* Mg2VO4 (space group Fd-3m), Cl substituting for O, 12.5% Cl: PBEsol+SOC DOS within ~0.4 eV of EF 0.365 states/eV per atom, net spin magnetisation per cell 2.999 μ_B, largest atomic spin magnetic moment 1.601 μ_B, largest single-atom μ_orb (magnitude) 0.032 μ_B
* MgZr2Pd9 (space group P4/mmm), neutral V_{Zr} defect, 24-site supercell: DFT-PBEsol DOS within ~0.4 eV of EF 0.807 states/eV per atom
* MgYAl4 (space group P-3m1): DFT-PBEsol DOS within ~0.4 eV of EF 0.464 states/eV per atom
* B20 NiSi (space group P213), In substituting for Si, 1 in 16: DFT (LDA) (remark: doubtful: the average over energy may be far from the value at the Fermi level itself, and can even change the other way) DOS within ~0.4 eV of EF 0.357 states/eV per atom
* NbRh (space group P4/mmm), W substituting for Nb, 25% W: LAK DOS within ~0.4 eV of EF 0.781 states/eV per atom
* SnGe6Si (space group R3): DFT-PBEsol DOS within ~0.4 eV of EF 0.198 states/eV per atom
* Pd6Sn2Te (space group P-62m): hybrid DFT (HSE06) DOS within ~0.4 eV of EF 0.299 states/eV per atom
* Mg3ScPt12 (space group P4/mmm), neutral Mg_{Pt} defect (site 5 of 5), 32-site supercell: r2SCAN+SOC DOS within ~0.4 eV of EF 0.659 states/eV per atom
* D022 TaPd3: MS-PBEl DOS within ~0.4 eV of EF 0.377 states/eV per atom
* Zr6IrSn2 (space group P-62m), Sb_{Sn} defect, 1/6 substitution: hybrid DFT (HSE06) DOS within ~0.4 eV of EF 0.705 states/eV per atom
* FeCoGaSi (space group F-43m): DFT (r2SCAN) DOS within ~0.4 eV of EF 0.570 states/eV per atom
* La2NiAgZn (space group P21/m), Li substituting for Ag, 25% Li: r2SCAN+rVV10 DOS within ~0.4 eV of EF 0.730 states/eV per atom
* ZrTiAs (space group I4/mmm): DFT (r2SCAN) DOS within ~0.4 eV of EF 0.560 states/eV per atom, modulus of rigidity (Hill average) 76.72 GPa, Hill Young's modulus EH 195.6 GPa, single-crystal elastic constant C11 216.0 GPa, single-crystal elastic constant C12 124.8 GPa, single-crystal elastic constant C13 87.13 GPa
* Sr2CuO3 (space group Immm), Gd substituting for Sr, 1 in 10: DFT-PBEsol DOS within ~0.4 eV of EF 0.172 states/eV per atom, spin polarization near the Fermi level -1.42 %, net spin magnetisation per cell 7.002 μ_B, largest atomic spin magnetic moment 6.857 μ_B
* V3Si (space group C2), Ga_{Si} defect, 1/8 substitution: DFT (r2SCAN) DOS within ~0.4 eV of EF 0.865 states/eV per atom
* Sb2AsS2 (space group C2/m), Pb_{As} defect, 1/6 substitution: rVV10 DOS within ~0.4 eV of EF 0.223 states/eV per atom